Computed values

formula, system, functional, result
OH-terminated α-cristobalite SiO₂(101) with 4.9 single Si-OH groups per nm², "band of the Si-O stretch of OH bonded to Si (mixed with the motion of the slab's own bonds; the lower in wavenumber of 2 such; one mode per cell) at the reacting site before the step O-Hf(C5H5)(NMe2)2* → O-HfH(C5H5)(NMe2)* + MeN=CH2 (earlier: HfCp(NMe2)3 binds at O-H and loses NMe2 as HNMe2), cell covering 1.6 square nanometres", r2SCAN+rVV10, mean length of the stretching bonds 1.634 Å; Cartesian force constant between the bond's two atoms (along the bond) 25.1 eV/Å²; share of the named motion in the band 75 %
Cl:Si(001)-2×1, "band of the Si-Cl stretch of Cl bonded to Si (one mode per cell) at the reacting site before the step SiCl2(g) + Cl* → SiCl3* (at a surface Si atom), cell covering 2.4 square nanometres", PBEsol, mean length of the stretching bonds 2.062 Å